Computed values

We ran r2SCAN + Landauer transport on the P-decorated Σ9 (221)[1-10] symmetric tilt grain boundary in fcc Cu (substituting for Cu, 5.21 solute atoms per nm²) (remark: this method missed its lab check on pure metals' clean boundaries; may not be converged) and found that its segregation-induced change in GB specific resistance is 0.301 fΩ m², its specific resistance (resistance × area) is 0.550 fΩ m², its average probability of electron reflection is 38.5 % and its Landauer conductance per unit area is 0.6996 ×10¹⁵ S/m². When Cu at a (11-22)[1-100] STGB in hcp Ru (substituting for Ru, 1.06 solute atoms per nm²) is calculated with PBEsol + Landauer transport (remark: the same calculation in r2SCAN missed its lab check on pure metals' clean boundaries; may not be converged), the segregation-induced change in GB specific resistance is 0.060 fΩ m², the specific resistance (resistance × area) is 0.453 fΩ m², the average probability of electron reflection is 43.1 % and the Landauer conductance per unit area is 0.9511 ×10¹⁵ S/m². We ran r2SCAN + Landauer transport on C at the Σ9 (114)[1-10] symmetric tilt grain boundary in bcc Mo (interstitial, 4.75 solute atoms per nm²) (remark: this method missed its lab check on pure metals' clean boundaries) and found that its segregation-induced change in GB specific resistance is 0.237 fΩ m², its specific resistance (resistance × area) is 1.13 fΩ m², its average probability of electron reflection is 58.1 % and its Landauer conductance per unit area is 0.5151 ×10¹⁵ S/m². We ran LAK + Landauer transport on H at the asymmetric 52.2° grain boundary (3 -4 0)/(2 -11 10) (Σ75) in CsCl-type RuAl (lowest arrangement found, 3.0 solute atoms per nm²) (remark: the same calculation in r2SCAN missed its lab check on pure metals' clean boundaries; a lower structure may exist) and found that its segregation-induced change in GB specific resistance is 0.122 fΩ m², its specific resistance (resistance × area) is 1.53 fΩ m², its mean reflection coefficient for electrons arriving from the (3 -4 0) grain is 67.4 %, its mean reflection coefficient for electrons arriving from the (2 -11 10) grain is 67.6 % and its Landauer conductance per unit area is 0.4401 ×10¹⁵ S/m².